Calculated properties

formula  symmetry  system  method  remark  result
bixbyite In2O3  Ia-3  N on O's site next to N on O's site, charge +3, spin 1/2, about C1 symmetry  r2SCAN on HSE06 geometries  -  net spin on all the In atoms 0.07 electrons; net spin on all the N atoms 0.82 electrons; net spin on all the O atoms 0.10 electrons
the gas-phase dissociative ionization e⁻ + RuS3 → RuS2 + S⁺ + 2 e⁻  -  -  r2SCAN-D4//ωB97X-D3(BJ)  not checked against measurements; a ground state's spin is unsure  thermochemical threshold energy at 0 K 14.55 eV
Al(acac)Cl adsorbed on Al-terminated RuAl(100)  -  acac: acetylacetonate  rev-vdW-DF2  this method missed its lab check  formation energy (against Al(s), CH4(g), H2O(g), HCl(g) and H2(g)) 0.10 eV
the gas-phase dissociation Ir(C5Me5)(C2H4)2⁻ → Ir(C5Me5)(C2H4)⁻ + C2H4  -  -  ωB97M-V//ωB97X-D3(BJ)  not checked against measurements; more diffuse functions might bind the anion more; the ion is at best metastable; a dipole-bound anion wouldn't show in this basis  dissociation energy at 0 K 0.64 eV
a free-standing (011) film of 4 cation layers cut from polar orthorhombic (Pca21) HfO2  -  polar axis c, bare  one-shot HSE06 on r2SCAN+rVV10 orbitals and geometries  this method missed its lab check; it may have no barrier to the lower form; only metastable; the k-mesh can miss a band edge  ionisation energy (from the bulk band edge, polarization's positive face) 7.05 eV; ionisation energy (from the bulk band edge, polarization's negative face) 7.73 eV
missing O atom near the interface of amorphous Al2O3 with amorphous In3GaZn2O8  -  1.4 Å into the amorphous Al2O3 from interface 2, total charge 0, reaction: the O vacancy + H2 → 2 H on its cations  r2SCAN+rVV10  one path at one site in one model; the reactants have a lower arrangement; not checked against measurements  forward barrier 0.67 eV; reaction energy (final less initial state) -1.60 eV
Co segregant at the N-terminated Cu(111)/WC-type TaN(0001) coincidence interface  -  one impurity atom per 0.66 nm², near-coincidence match of 4:3 surface cells, in-plane rotation 30°, misfit accommodated by straining TaN -0.6% and -0.6%  RPBE  the same calculation in r2SCAN missed its lab check; an idealized interface, with no sites tried inside the TaN; the fracture surfaces are metastable  Rice-Wang change in the work of separation per solute atom (negative if embrittling) (solute on the TaN fracture surface) -0.04 eV
α-quartz SiO2  -  gallium on the silicon site, charge +1, spin 1, about C1 symmetry, nucleus: O with 2 Si at 1.59 to 1.64 Å, 2.48 Å from the atom with the most spin  HSE06  HSE06, which gave the structure, may spread the hole too far  principal ¹⁷O hyperfine value (smallest in size) 8.16 MHz; principal ¹⁷O hyperfine value (middle in size) 8.31 MHz; principal ¹⁷O hyperfine value (largest in size) -26.3 MHz; core-polarization part of the isotropic ¹⁷O hyperfine coupling 9.56 MHz